Calculated properties

Formula & System & Functional & Remark & Result \\
\hline
clean NiAl(110) & ordered monolayer of the thiol C18H38S (R-SH → RS* + ½ H2, R = octadecyl), 4.33 molecules per nm², 1 per cell & BEEF-vdW on rev-vdW-DF2 geometries & this kind of calculation missed its lab check; such changes were mostly too negative & change in work function on coating -1.57 eV \\
bare monoclinic ZrO$_{2}$(001) substrate & ordered monolayer of the amine C6H7N (R-NH2 → RNH2*, R = phenyl), 2.48 molecules per nm², 2 per cell & BEEF-vdW on rev-vdW-DF2 geometries & this kind of calculation missed its lab check; such changes were mostly too negative; the surface may rebuild to a lower form; includes a rearrangement of the surface & change in work function on coating (the step in the vacuum level, with no band bending) -1.27 eV \\
bare GaN(10-10) & ordered monolayer of the carboxylic acid C5H10O2 (R-COOH → RCOO* + H*, R = butyl, H* on a surface anion), 4.06 molecules per nm², 2 per cell & r2SCAN+rVV10 on rev-vdW-DF2 geometries & this kind of calculation missed its lab check; such changes were mostly too negative & change in work function on coating (the step in the vacuum level, with no band bending) -0.89 eV \\
bare Cu(100) & ordered monolayer of the thiol C6HF5S (R-SH → RS* + ½ H2, R = pentafluorophenyl), 2.63 molecules per nm², 1 per cell & optB88-vdW on rev-vdW-DF2 geometries & this kind of calculation missed its lab check; without the metal adatoms that real thiolates bind; such changes were mostly too negative; noisy by about 0.05 eV & change in work function on coating 0.29 eV \\
unpassivated θ-TaN(0001), Ta-terminated & ordered monolayer of the phosphonic acid C18H39O3P (R-PO(OH)2 → RPO3H* + ½ H2, R = octadecyl), 3.36 molecules per nm², 1 per cell & rev-vdW-DF2 & this kind of calculation missed its lab check; such changes were mostly too negative; a packing that reacted further is lower, so the layer may not last & change in work function on coating -3.03 eV \\
bare Ni(111) substrate & ordered monolayer of the phosphonic acid C8H19O3P (R-PO(OH)2 → RPO3H* + ½ H2, R = octyl), 4.81 molecules per nm², 1 per cell & optB88-vdW on rev-vdW-DF2 geometries & this kind of calculation missed its lab check; such changes were mostly too negative; noisy by about 0.05 eV & change in work function on coating -1.21 eV \\
bare Au(111) substrate & ordered monolayer of the phosphonic acid C7H9O3P (R-PO(OH)2 → RPO3H* + ½ H2, R = benzyl), 3.92 molecules per nm², 2 per cell & optB88-vdW on rev-vdW-DF2 geometries & this kind of calculation missed its lab check; such changes were mostly too negative; noisy by about 0.05 eV; without the herringbone reconstruction & change in work function on coating -0.63 eV \\
bare hexagonal La2O3(0001) & ordered monolayer of the carboxylic acid C19H38O2 (R-COOH → RCOO* + H*, R = octadecyl, H* on a surface anion), 2.99 molecules per nm², 2 per cell & BEEF-vdW on rev-vdW-DF2 geometries & this kind of calculation missed its lab check; such changes were mostly too negative; includes a rearrangement of the surface & change in work function on coating (the step in the vacuum level, with no band bending) -0.79 eV \\
bare Ir(111) substrate & ordered monolayer of the amine C18H39N (R-NH2 → RNH2*, R = octadecyl), 3.93 molecules per nm², 1 per cell & r2SCAN+rVV10 on rev-vdW-DF2 geometries & this kind of calculation missed its lab check; such changes were mostly too negative & change in work function on coating -3.15 eV \\
bare Ag(111) & ordered monolayer of the thiol C6HF5S (R-SH → RS* + ½ H2, R = pentafluorophenyl), 2.78 molecules per nm², 1 per cell & r2SCAN+rVV10 on rev-vdW-DF2 geometries & this kind of calculation missed its lab check; without the metal adatoms that real thiolates bind; such changes were mostly too negative & change in work function on coating 0.76 eV \\
bare Re(0001) substrate & ordered monolayer of the carboxylic acid C5H10O2 (R-COOH → RCOO* + ½ H2, R = butyl), 4.36 molecules per nm², 2 per cell & r2SCAN+rVV10 on rev-vdW-DF2 geometries & this kind of calculation missed its lab check; such changes were mostly too negative & change in work function on coating -1.63 eV \\
bare Ta(110) substrate & ordered monolayer of the thiol C11H25NS (R-SH → RS* + ½ H2, R = 11-aminoundecyl), 4.35 molecules per nm², 1 per cell & rev-vdW-DF2 & this kind of calculation missed its lab check; such changes were mostly too negative; its size may be too small, as electrons may leak into the layer & change in work function on coating -3.21 eV \\
clean rutile TiO$_{2}$(110) & ordered monolayer of the phosphonic acid C12H11O3P (R-PO(OH)2 → RPO3H* + H*, R = biphenyl-4-yl, H* on a surface anion), 5.23 molecules per nm², 2 per cell & optB88-vdW on rev-vdW-DF2 geometries & this kind of calculation missed its lab check; sensitive to the slab's thickness; such changes were mostly too negative; not every molecule is bonded to the surface; protons moved, so the layer isn't quite the equation's product & change in work function on coating (the step in the vacuum level, with no band bending) -1.79 eV \\
bare Al(111) & ordered monolayer of the phosphonic acid C6H2F5O3P (R-PO(OH)2 → RPO3H* + ½ H2, R = pentafluorophenyl), 2.9 molecules per nm², 1 per cell & optB88-vdW on rev-vdW-DF2 geometries & this kind of calculation missed its lab check; such changes were mostly too negative; noisy by about 0.05 eV; a thicker slab binds a little more weakly & change in work function on coating -0.30 eV \\
clean RuAl(110) & ordered monolayer of the thiol C11H25NS (R-SH → RS* + ½ H2, R = 11-aminoundecyl), 3.99 molecules per nm², 1 per cell & BEEF-vdW on rev-vdW-DF2 geometries & this kind of calculation missed its lab check; r2SCAN+rVV10's magnetism here may be an artefact; such changes were mostly too negative & change in work function on coating -0.33 eV \\
clean AlN(10$\bar{1}$0) & ordered monolayer of the alcohol C18H38O (R-OH → RO* + H*, R = octadecyl, H* on a surface anion), 2.59 molecules per nm², 2 per cell & r2SCAN+rVV10 on rev-vdW-DF2 geometries & this kind of calculation missed its lab check; such changes were mostly too negative & change in work function on coating (the step in the vacuum level, with no band bending) -0.21 eV \\